compound & symmetry & theory & net moment [μB/atom] \\
\hline
K4As2Se5 & P21/c, No. 14 & DFT-r2SCAN & 0.00 \\